DFT results

We ran harmonic transition-state theory on RPBE//rev-vdW-DF2 on the reaction Co(tmeda)Cl2* → Co(CH3N(CH3)CH2CHN(CH3)CH3)Cl2* + H* on Si-terminated CoSi2(111) (tmeda: tetramethylethylenediamine) (remark: the barrier may be far too high, as the path may not begin at the reactant's lowest pose; only an estimate, as no saddle converged) and found that its log10(k_f/s⁻¹) at 200 °C is 2.9, its log10(k_f/s⁻¹) at 300 °C is 4.7, its log10(k_f/s⁻¹) at 400 °C is 5.9 and its log10 of the reaction probability per gas-surface collision at 300 °C is -12.6.
When the band of the bend of OH bonded to two Hf (the 5th highest in wavenumber of 6 such; one mode per cell) at the reacting site after the step O-H* + TaCl5 → O-TaCl4* + HCl on hydroxylated (-111) face of monoclinic-phase HfO2 with singly coordinated OH at 2.3 nm⁻² and bridging OH at 2.3 nm⁻² (1.3 nm² cell) is calculated with DFT (PBEsol) (remark: such values missed their lab check in r2SCAN+rVV10; the product may have lower forms; less sure, as it couples to atoms that were held), the harm. freq. is 911 cm-1.
When a germanium divacancy in zinc-blende Si0.5Ge0.5 (an ordered alloy, net spin 0 μB at charge 0 and 1 μB at charge -1) is calculated with HSE06 hybrid DFT (remark: the same atoms are lower as another defect; the spin is unsure; may be a broken-symmetry spin state), the offset ΔQ of the potential energy curve minima for charge states 0 and -1 is 2.36 amu^½ Å and the maximum ionic displacement between the 0 and -1 charge states is 0.29 Å.
When a surface O atom (bonded to 3 Zn, and to Zr of the adsorbate; 1.4 Å below the adsorbate-free surface's top heavy atom) beside the adsorbed product of the step O-H* + ZrCl4 → O-ZrCl3* + HCl on wurtzite ZnO(10-10) hydroxylated to 3.0 terminal and 3.0 bridging OH plus 3.0 adsorbed H2O per nm² (coverage 0.75 per nm²) is calculated with r2SCAN ΔSCF on r2SCAN+rVV10 geometries (remark: its lab check passed, but had no case like this; the product may have lower forms), the E_B(O 1s) (adsorbate-free surface E_vac = 0, calibrated to one experimental line) is 535.27 eV, the ΔBE(O 1s) vs. the substrate peak is 0.31 eV, the initial-state contribution to the O 1s core-level shift relative to the substrate peak is 0.29 eV and the core-hole screening contribution to the O 1s BE shift relative to the substrate signal is 0.02 eV.
When the band of the bend of CH bonded to two C and Hf (the 4th highest in wavenumber of 4 such; 4 modes per cell) at the reacting site after the step O-H* + Hf(MeCp)2Me(OMe) → O-Hf(MeCp)2Me* + MeOH on α-cristobalite SiO2(101) with 4.9 single silanols per nm² (1.6 nm² cell) is calculated with rev-vdW-DF2 (remark: not checked against measurements; the product may have lower forms), the IR band intensity per simulation cell (electric field along the surface normal) is 30 km/mol.
When a pair made of Al-site C and Al-site La in alpha-Al2O3 (charge 0, spin 1/2, about C1 symmetry, nucleus: La with 10 O at 2.11 to 2.97 Å, part of the defect, 3.17 Å from the atom with the most spin) is calculated with r2SCAN on HSE06 geometries (remark: the isotropic part lacks core polarization), the ¹³⁹La isotropic hyperfine coupling constant is 2.87 MHz and the lanthanum-139 axial hyperfine parameter b (with A∥ = a + 2b) is 1.50 MHz.
When an O atom (bonded to 2 In and 1 Ga; 3.53 Å from the defect) at an O vacancy holding two H (charge 0; as one H on metal and a hydroxyl; the missing O was bonded to 3 In; nearest metals In at 2.0 Å, In at 2.2 Å, In at 2.3 Å, Zn at 3.0 Å and In at 3.2 Å) in InGaZnO4 in the amorphous state is calculated with r2SCAN meta-GGA (remark: not checked against measurements; a learned potential made the glass; includes a lasting rearrangement of the glass; with the core hole its sign may differ), the O 1s binding energy shift in the initial-state approximation, relative to the O mean in the pristine film is 0.07 eV and the initial-state contribution to the O 1s binding energy shift, referenced to the same atom with no defect present is 0.46 eV.
We ran harmonic transition-state theory on RPBE//rev-vdW-DF2 on N2H4* dissociation to 2 NH2* on Mo(110) pre-covered with 6.2 I atoms/nm² (1.12 nm² cell) (remark: any barrier to entering the layer is left out; only an estimate, as no saddle converged) and found that its log10 of the reactive sticking probability at 300 °C, assuming no blocking by the layer is -10.5.
When a Zn atom (bonded to 4 O; 3.68 Å from the defect) at an O vacancy (charge +2; the missing O was bonded to 1 Ga and 2 Zn; nearest metals Ga at 1.8 Å, Zn at 2.1 Å, Zn at 2.5 Å, Zn at 3.2 Å and Zn at 3.6 Å) in amorphous gallium zinc oxide with an atomic Ga:Zn ratio of 1:5 is calculated with HSE06 on r2SCAN geometries (remark: such values missed their lab check; a learned potential made the glass), the electric quadrupole interaction constant C_Q(⁶⁷Zn) is -27.6 MHz.
We ran HSE06 hybrid DFT on a pair made of B-site Be and a N-on-B antisite defect in h-BN (at the measured lattice, charge 0, spin 1/2, about Cs symmetry, nucleus: N with 1 N at 1.34 Å, 1 B at 1.45 Å and 1 Be at 1.59 Å, 1.34 Å from the atom with the most spin) and found that its PAW-sphere p spin population of the atom is 0.105 electrons.
When Zr-site vanadium in monoclinic ZrO2 (P2_1/c, monoclinic) (charge -1, spin 1, about C1 symmetry, nucleus: O with 3 Zr at 2.13 to 2.26 Å and 1 V at 2.19 Å, 2.19 Å from the atom with the most spin) is calculated with HSE06 hybrid DFT, the ¹⁷O A_iso is 1.99 MHz, the anisotropic part b of the ¹⁷O hyperfine interaction (A∥ = a_iso + 2b) is 0.95 MHz, the ¹⁷O quadrupole coupling constant is -1.00 MHz, the quadrupole asymmetry parameter is 0.72, the net spin within the atom's Voronoi cell is 0.013 electrons and the s-projected spin magnetization within the atom's PAW sphere is -0.001 electrons.
When an In atom (neighbours O at 2.09, 2.17, 2.18, 2.19 and 2.25 Å; nearest metal Ga at 3.06 Å; 3.38 Å from the defect) at interstitial H (charge +1; as a hydroxyl; nearest metals Ga at 2.4 Å, Ga at 2.5 Å, In at 2.6 Å, Ga at 2.7 Å and In at 3.0 Å) in amorphous In-Ga-Zn oxide (In:Ga:Zn = 1:2:1) is calculated with LAK ΔSCF on r2SCAN geometries (remark: not checked against measurements; a learned potential made the glass; without the cell's charged background, about 0.2 eV higher per unit of positive charge), the In 3d core-level binding energy shift relative to the In average in the defect-free film is 0.70 eV.